[r2SCAN meta-GGA] LiCu₃ZrTe₄ [P-43m, cubic]: formation energy per atom = -0.59 eV per atom
[DFT (PBEsol)] MgPb₄S₅ [R-3m, rhombohedral], -1% uniaxial strain along [11-20]: strain energy = 0.507 meV/atom, stress along the uniaxial loading direction (positive for tension) = -0.642 GPa
[r2SCAN meta-GGA] D019 Ti₃In [P6₃/mmc, hexagonal], -0.5% uniaxial strain along [1-100]: atomic volume = 18.0 Å^3/atom
[DFT (PBEsol)] CsBe₄As₃ [P4/mmm, tetragonal]: cell parameter a = 3.781 angstrom, c lattice constant = 10.25 angstrom, density = 4.462 g/cm3, mean nearest-neighbour (NN) spacing = 2.442 angstrom
[PET-MAD-S 1.6 (machine-learned potential)] Cu2GeS3 [Cm], Cm order: vt (polycrystal) = 2.365 km s⁻¹, elastic-constant Debye temperature TD = 299.2 K [experiment: Cu2GeS3 (Cc): Debye temperature 254 K (300 K)]
[DFT (PBEsol)] RuGe [C2/m, monoclinic], +1% uniaxial strain along [001]: atomic volume = 15.0 Å^3/atom
[r2SCAN+SOC] NiAgCu₆ [Pmm2, orthorhombic], +2% biaxial strain in the (010) plane: density of states within about 0.2 eV of the Fermi energy = 0.377 states/eV per atom
[SevenNet-l3i5 (machine-learned potential)] Co₃Pt₂Ni [P3m1, trigonal] (remark: without LO-TO splitting): highest phonon wavenumber at q = 0 (without LO–TO splitting) = 338 1/cm
[r2SCAN meta-GGA] CrAuTe4 [P2/m]: density of states within about 0.4 eV of the Fermi energy = 0.291 states/eV per atom, largest local magnetic moment (spin contribution) = 3.123 Bohr magnetons
[r2SCAN meta-GGA] MnNi₇ [Fm-3m, cubic], at 4 GPa: density of states within about 0.2 eV of the Fermi energy = 0.884 states/eV per atom, degree of spin polarisation around EF = -68.87 %, largest local magnetic moment (spin contribution) = 3.541 Bohr magnetons
[MACE-MPA-0 (machine-learned potential)] CuZn₂P₂O₈ [P-1, triclinic] (remark: without LO-TO splitting): highest phonon wavenumber at q = 0 (without LO–TO splitting) = 1020 1/cm
[r2SCAN+rVV10] Ta₂Sn₃Te₁₀ [P-3m1, trigonal]: density of states within about 0.4 eV of the Fermi energy = 0.494 states/eV per atom
[DD-r2SCANH] Si2CN4 [Aea2], -1.5% biaxial strain in the (010) plane: calculated minimum direct band gap = 7.291 eV
[PET-OMat-S (machine-learned potential)] CrTi2HfN4 [Cmmm]: formation energy per atom = -1.43 eV per atom
[EAM (force field)] TiW₂Mo₄Al [R3m, rhombohedral], -1% uniaxial strain along [0001]: strain energy = 1.331 meV/atom, stress along the uniaxial loading direction (positive for tension) = -2.648 GPa
[GLLB-SC] MgCl₂ (magnesium dichloride), nanosheet, -0.5% biaxial strain in its plane: conduction-band effective mass = 0.42 m_e